Computed values

At the EAM (force field) level, the (110) surface of Pt5Pd [P4/mmm] (7.8 Å film) shows a specific surface energy of 2.1 J/m².
At the PET-OMAD-S (machine-learned potential) level, the (10-10) surface of CaZnSn [P63mc] (4.0 Å film) shows a specific surface energy of 1.0 J/m².
At the SevenNet-l3i5 (machine-learned potential) level, the (101) surface of Hf5MnSb2 [I4/mcm] (9.8 Å film) shows a specific surface energy of 1.1 J/m².
According to DFT-r2SCAN, the (10-10) surface of SrNiO3 [P63mc] (4.6 Å film) has a specific surface energy of 0.8 J/m².
According to DFT-HSE06, the (100) surface of MgGa2Al2 [I4/mmm] (10.3 Å film) (remark: doubtful: it includes the strain energy of another functional's geometry) has a specific surface energy of 0.8 J/m².
At the r²SCAN+D3(BJ)-ATM+SOC level, the (0 1 0) surface plane of Y2IrSi [Amm2] (10.3 Å thick film) (remark: doubtful: it includes the strain energy of another functional's geometry) shows a specific surface energy of 1.6 J/m².
According to MACE-MPA-0 (machine-learned potential), the (11-20) surface of Ti2PtNiAl2 [P-6m2] (8.7 Å film) has a specific surface energy of 1.8 J/m².
According to DFT-HSE06, the (11-20) surface plane of Ti2PtCuAl2 [P-6m2] (8.7 Å thick film) (remark: doubtful: it includes the strain energy of another functional's geometry) has a specific surface energy of 1.9 J/m².
According to DFT-HSE06, the (0 0 1) surface plane of orthorhombic GdVO3 (5.3 Å thick film) (remark: not the ground state; doubtful: it includes the strain energy of another functional's geometry) has a specific surface energy of 1.4 J/m².
According to MS0, the (11-20) surface plane of BaSrPBr [R3m] (4.5 Å thick film) (remark: doubtful: it includes the strain energy of another functional's geometry) has a specific surface energy of 0.5 J/m².
According to PET-MAD-S 1.6 (machine-learned potential), the (010) surface of TaRuSi [Pnma] (3.8 Å film) has a specific surface energy of 2.7 J/m².
According to DFT-r2SCAN, the (11-20) surface of Ir7Rh2 [P-31m] (7.0 Å film) has a specific surface energy of 3.0 J/m².